First-principles data

## Cd1 I1 [P-3m1]
r²SCAN results
density-of-states mass of the electrons: 0.23 mₑ
electron mass in the lightest direction: 0.20 mₑ
electron mass in the heaviest direction: 0.26 mₑ
electrons' distance to the next band at their edge: 2.03 eV
density-of-states mass of the holes: 1.96 mₑ
hole mass in the lightest direction: 0.25 mₑ

## Al1 Mo2 Re1 Si5 [Fmm2]
time-dependent LDA results
main peak of electron energy loss by TDDFT: 21.5 eV

## Na1 P1 Sn1 [R3m]
r²SCAN results
density-of-states mass of the electrons: 0.979 mₑ
electron mass in the lightest direction: 0.262 mₑ
electron mass in the heaviest direction: 0.398 mₑ
electrons' distance to the next band at their edge: 2.10 eV
density-of-states mass of the holes: 3.624 mₑ
hole mass in the lightest direction: 0.19 mₑ

## Be6 F30 Ge1 K8 Li6 [P3]
r2SCAN+rVV10 results
lowest optical vibration at Γ: 31 cm⁻¹
highest vibration at Γ, with the longitudinal shift: 933 cm⁻¹

## Nd2 O2 Se3 Ti1 [C2/m]
r²SCAN results
volume: 21 Å³ per atom

## YRu4P12 [Im-3]
PBEsol, quasi-harmonic to first order results
mean linear thermal expansion from 300 to 1000 K by PBEsol: 8.0 10⁻⁶/K
mean linear thermal expansion at 300 K by PBEsol: 7.1 10⁻⁶/K
mean Grüneisen parameter at 300 K by PBEsol: 1.62
thermal pressure coefficient at 300 K by PBEsol: 3.76 MPa/K

## Au2 Cd1 Th2 [P4/mbm]
r²SCAN results
density: 12.61 g/cm³
energy above competing phases: -27 meV/atom
cohesive energy: 4.58 eV/atom
states at Fermi level: 0.67 per eV per atom

## Be3 N3 Ti1 [P-6m2]
r2SCAN+rVV10 results
volume: 8 Å³ per atom

## In2 Pd3 Zn1 [P4/mmm]
r2SCAN, from the optical spectrum results
plasma energy of the free electrons: 7.26 eV

## PtTiO4 [I41md], temperature: 300, grain: 20
Boltzmann equation in PET-MAD (on a structure that the potential relaxed and DFT didn't) results
mean lattice thermal conductivity at 300 K by the Boltzmann equation in a learned potential: 13.80 W/(m K)
lattice thermal conductivity in its best direction at 300 K by the Boltzmann equation in a learned potential: 17.40 W/(m K)
lattice thermal conductivity in its worst direction at 300 K by the Boltzmann equation in a learned potential: 12 W/(m K)
ratio of the best direction's lattice thermal conductivity to the worst's at 300 K by the Boltzmann equation in a learned potential: 1.44
mean lattice thermal conductivity with one isotope of each element at 300 K by the Boltzmann equation in a learned potential: 13.90 W/(m K)
mean width of the phonons, as a share of their frequency, at 300 K by the Boltzmann equation in a learned potential: 1.6 %

## Br3 Cl2 La1 O4 [C2/m]
evGW0 from PBE results
least direct gap by evGW0: 4.05 eV

## Cu2ICl [I-42d]
r2SCAN+rVV10 results
density: 5.32 g/cm³
energy above competing phases: 57 meV/atom
cohesive energy: 3.11 eV/atom